H at the fcc Au Σ5 (210)[001] symmetric tilt GB (interstitial site of lowest energy, 1 impurity atom per 0.76 nm²) was studied in DFT (r2SCAN) (remark: this method missed its lab check), where its energy change on moving the solute from an interstitial site in bulk Au to the segregation site equals -0.38 eV.